crystal of SnS grown at anion share 1 and a temperature of 450 °C, with sodium doping of 10^19 per cm³ | VASP (PBEsol with hybrid band edges) | log₁₀ of the hole density in cm⁻³: 19.22 | log10(compensating charge concentration [cm^-3]): 12.06 | supersaturation of the dopant: -0.331 eV
Al-doped 4H-SiC (10^18.75 cm⁻³) grown at 1900 °C with an anion share of 1 | Our DFT code (r2SCAN) | log₁₀ of the hole density in cm⁻³: 18.03 | log10(compensating charge concentration [cm^-3]): 12.66 | supersaturation of the dopant: -1.31 eV
GaSb, doped with 10^19 cm⁻³ Cd, grown at 550 °C with anion share 0.5 | VASP (PBEsol) | log₁₀ of the hole density in cm⁻³: 19.37 | log10(compensating charge concentration [cm^-3]): 13.61 | supersaturation of the dopant: -0.384 eV
Al-doped 4H-SiC (10^18.9 cm⁻³) grown at 1525 °C with an anion share of 0 | Our DFT code (r2SCAN) | log₁₀ of the hole density in cm⁻³: 18.16 | acceptor ionisation energy: 0.160 eV | supersaturation of the dopant: -0.530 eV
crystal of WS₂ grown at anion share 0.88 and a temperature of 800 °C, with niobium doping of 10^20.5 per cm³ | VASP (PBEsol) | log₁₀ of the hole density in cm⁻³: 20.50 | acceptor ionisation energy: 0.110 eV | log10 concentration at the solubility limit (at./cm³): 20.80 | supersaturation of the dopant: -0.196 eV
Ge, doped with 10^20.55 cm⁻³ Ga, grown at 900 °C | VASP (PBEsol with hybrid band edges) | log₁₀ of the hole density in cm⁻³: 20.55 | acceptor ionisation energy: 0.00817 eV
crystal of SnSe grown at anion share 1 and a temperature of 450 °C, with sodium doping of 10^17.5 per cm³ | VASP (PBEsol) | log₁₀ of the hole density in cm⁻³: 19.97 | log10(compensating charge concentration [cm^-3]): 12.66 | supersaturation of the dopant: -0.600 eV
575 °C-annealed GaAs with an AlAs content of 32% and magnesium doping of 10^19.5 cm⁻³ (growth conditions: 900 °C, anion share 0.65, 10^−0.5 bar hydrogen) | VASP (PBEsol) | log₁₀ of the hole density in cm⁻³: 19.50 | acceptor ionisation energy: 0.0322 eV | log10(compensating charge concentration [cm^-3]): 15.62 | log10 concentration at the solubility limit (at./cm³): 19.67 | supersaturation of the dopant: -0.0657 eV